Calculated properties

We ran ωB97X-D3(BJ) on the product complex of the gas-phase protolysis NbCp(CO)4 + HCOOH → Nb(HCOO)(CO)4 + CpH (calculated as a singlet) and found that its entropy minus the summed entropies of the isolated reactants, all at 1 bar and 298 K is -174.6 J/(mol K) and its Hirshfeld group charge Q of the atoms originating from the first reactant is 0.35 e.

When the reactant complex of the gas-phase protolysis Ir(hfac)(CO)2 + N2H4 → Ir(NH2NH)(CO)2 + Hhfac (singlet; Hhfac: hexafluoroacetylacetone (enol), hfac: hexafluoroacetylacetonate) is calculated with ωB97X-D3(BJ), the entropy minus the summed entropies of the isolated reactants, all at 1 bar and 298 K is -151.4 J/(mol K) and the Hirshfeld group charge Q of the atoms originating from the first reactant is -0.29 e.

We ran ωB97X-D3(BJ) on the reactant complex of the gas-phase oxidative addition Ru(acac)2(CO) + CH3OH → RuH(CH3O)(acac)2(CO) (singlet; acac: acetylacetonate) and found that its entropy minus the summed entropies of the isolated reactants, all at 1 bar and 298 K is -151.5 J/(mol K) and its Hirshfeld group charge Q of the atoms originating from the first reactant is -0.18 e.

When the product complex of the vapor-phase ligand redistribution TaH2(CH3)Cl2 + SiH4 → TaH3Cl2 + SiH3CH3 (calculated as a singlet) is calculated with ωB97X-D3(BJ), the entropy minus the summed entropies of the isolated reactants, all at 1 bar and 298 K is -153.2 J/(mol K), the additional inter-reactant Ta–Si bond distance is 2.64 angstrom, the Ta-Si MBO (additional reactant–reactant bond) is 0.49, the additional inter-reactant Ta–H bond distance is 2.04 angstrom, the Ta-H MBO (additional reactant–reactant bond) is 0.25 and the Hirshfeld group charge Q of the atoms originating from the first reactant is -0.16 e.

When the pre-reactive complex for the protonolysis reaction WBr5 + PH3 → W(PH2)Br4 + HBr in the gas phase (spin doublet) is calculated with ωB97X-D3(BJ), the entropy minus the summed entropies of the isolated reactants, all at 1 bar and 298 K is -163.7 J/(mol K), the Hirshfeld group charge Q of the atoms originating from the first reactant is -0.25 e and the spin density summed over the first reactant's atoms is 1.00.

We ran ωB97X-D3(BJ) on the reactant complex of the gas-phase abstraction Sc(Me-amd)3 + H → Sc(CH3NC(CH2)NCH3)(Me-amd)2 + H2 (doublet; Me-amd: N,N'-dimethylacetamidinate) and found that its entropy minus the summed entropies of the isolated reactants, all at 1 bar and 298 K is -62.7 J/(mol K), its Hirshfeld group charge Q of the atoms originating from the first reactant is -0.02 e and its spin density summed over the first reactant's atoms is 0.15.

When the product complex of the gas-phase silylation InF3 + SiHCl3 → In(SiCl3)F2 + HF (singlet) is calculated with ωB97X-D3(BJ), the entropy minus the summed entropies of the isolated reactants, all at 1 bar and 298 K is -135.7 J/(mol K), the additional inter-reactant F–H bond distance is 1.48 angstrom, the F-H MBO (additional reactant–reactant bond) is 0.19 and the Hirshfeld group charge Q of the atoms originating from the first reactant is -0.21 e.

When the complex formed between VCl4 and SiCl3 prior to the gas-phase abstraction yielding VCl3 and SiCl4 (spin triplet) is calculated with ωB97X-D3(BJ), the entropy minus the summed entropies of the isolated reactants, all at 1 bar and 298 K is -135.6 J/(mol K), the Hirshfeld group charge Q of the atoms originating from the first reactant is -0.01 e and the spin density summed over the first reactant's atoms is 1.00.

When the product complex of the vapor-phase ligand redistribution WO(CH3)F3 + Al(CH3)3 → WO(CH3)2F2 + Al(CH3)2F (calculated as a singlet) is calculated with ωB97X-D3(BJ) (ωB97X-V for some structures), the entropy minus the summed entropies of the isolated reactants, all at 1 bar and 298 K is -197.3 J/(mol K).

When the product complex of the gas-phase protolysis Rh(EtCp)(chd) + HI → Rh(chd)I + EtCpH (singlet; EtCpH: 1-ethylcyclopentadiene, chd: 1,3-cyclohexadiene) is calculated with ωB97X-D3(BJ), the entropy minus the summed entropies of the isolated reactants, all at 1 bar and 298 K is -162.3 J/(mol K) and the Hirshfeld group charge Q of the atoms originating from the first reactant is 0.27 e.

When the post-reaction complex of the abstraction Zn(C2H5)2 + O → Zn(C2H4)(C2H5) + OH in the gas phase (spin triplet) is calculated with ωB97X-D3(BJ), the entropy minus the summed entropies of the isolated reactants, all at 1 bar and 298 K is -91.5 J/(mol K), the additional inter-reactant Zn–O bond distance is 1.81 angstrom, the Zn-O MBO (additional reactant–reactant bond) is 0.94, the Hirshfeld group charge Q of the atoms originating from the first reactant is 0.47 e and the spin density summed over the first reactant's atoms is 1.97.

We ran ωB97X-D3(BJ) on the entrance-channel complex of the gas-phase AlH(C2H5)2 + BH3 → AlH2(C2H5) + BH2CH2CH3 exchange reaction (calculated as a singlet) and found that its entropy minus the summed entropies of the isolated reactants, all at 1 bar and 298 K is -157.2 J/(mol K), its additional inter-reactant Al–B bond distance is 2.18 angstrom, its Al-B MBO (additional reactant–reactant bond) is 0.38, its additional inter-reactant H–B bond distance is 1.28 angstrom, its H-B MBO (additional reactant–reactant bond) is 0.54 and its Hirshfeld group charge Q of the atoms originating from the first reactant is 0.22 e.